Calculated properties

We ran HSEsol on trigonal In$_6$N$_8$SnZn (space group #156) (with the lattice vectors of ZnIn$_6$GeN$_8$) and found that its theoretical band gap E$_g$ is 0.53 eV.